compound; symmetry; system; method; result
BaSrPrNbO6; P-1; (1-10) surface, slab: large; the study of adsorption in HSE06+D4 (starting from r2SCAN's structures); HSE06-D4 adsorption energy of CO -0.44 eV
CaNi5As2; Immm; -; DFT-r2SCAN; bulk modulus B0 136 GPa